Computed values

Calculations on Cd4SeTe3 [P3m1] (biaxially strained by -2% in the (0001) plane) with r2SCAN yield a lattice constant a of 4.470 Å, a lattice constant c of 15.18 Å, a density of 5.763 g/cm³, a mean distance to the nearest neighbour of 2.750 Å, a shortest distance from Se to its first shell of neighbours of 2.654 Å and a longest distance from Se to its first shell of neighbours of 2.703 Å.
With PBEsol, we obtain for SnZr2Pb3O9 [Cm] (remark: doubtful) a hole mass (harmonic mean over directions) of 0.959 m_e.
With MACE-MPA-0 (machine-learned potential), we obtain for stannite HgCu2SiTe4 (biaxially strained by -2.4% in the (001) plane) a lowest optical phonon at the zone centre (negative if imaginary) of 38.86 cm⁻¹.
Calculations on ZnGeN2 [P21/c] with PBE yield a calculated band gap of 1.70 eV. When ZnGeN2 (orthorhombic, Pna21) is measured, the band gap is 3.3 eV.
Calculations on InS [R3m] with PBE+D3(BJ) yield a density of 4.699 g/cm³, a mean distance to the nearest neighbour of 2.528 Å, a lattice constant a of 3.871 Å, a lattice constant c of 24.00 Å and a mean distance from the S site to its 3 nearest neighbours of 2.528 Å. Experimentally, InS (Pnnm) has a density of 5.18 g/cm³.
With HSE06, we obtain for InGaP2 [P3m1] a calculated band gap of 1.42 eV. When InGaP2 (phase not stated) is measured, the band gap is 1.83 eV (p-type layer in tandem cell).
With WC, we obtain for titanium monosilicide [Cmmm] (biaxially strained by -2.4% in the (100) plane) a density of states within about 0.2 eV of the Fermi level of 0.552 states/eV per atom.
Calculations on SrAgN [P4_2/mmc] with PBE yield a formation energy of -0.24 eV/atom.
With r2SCAN, we obtain for a sheet of GaS an ionization potential of 6.53 eV.
Calculations on a sheet of YInTe2Cl2 with PBE (remark: doubtful) yield an ionization potential of 5.75 eV.
Calculations on SnAu2Gd2 [P4/mbm] with PBE+U yield a magnetic moment of 2.91 μB/atom.
With LAK, we obtain for dicopper tin trisulfide [Cm] (atomic ordering with Cm symmetry) (remark: doubtful: it includes the strain energy of another functional's geometry) a formation energy of -0.42 eV/atom. Experimentally, Cu2SnS3 (phase not stated) has a formation enthalpy of -242.6 kJ/mol (298 K, EMF).
With PBE, we obtain for Co15Mn4Dy5B6 [P6/mmm] a formation energy of -0.36 eV/atom.
With PBE+U, we obtain for an atomically thin sheet of molybdenum dioxide an electron affinity of 5.75 eV.
Calculations on Ti2PbBaO6 [P4/mmm] with PBE yield a calculated smallest direct gap of 1.961 eV.
With optB86b-vdW, we obtain for Al3Pt2 [P-3m1] (biaxially strained by -0.8% in the (0001) plane) a density of states within about 0.2 eV of the Fermi level of 0.173 states/eV per atom, an energy relative to the unstrained cell of 1.847 meV/atom and a mean in-plane stress, positive in tension of -2.183 GPa.